DFT results

crystal  symmetry  method  calculated band gap [eV]
rhombohedral Y4Rh3PtSbTe3  R3m  HSE06  0.6